Computed values

Task: estimate the DFT (PBEsol) result for ordered Sn0.5Si0.5C (Cm).
Answer: mean distance from Si to its 2 nearest neighbours 1.931 Å and mean distance from Sn to its 2 nearest neighbours 2.211 Å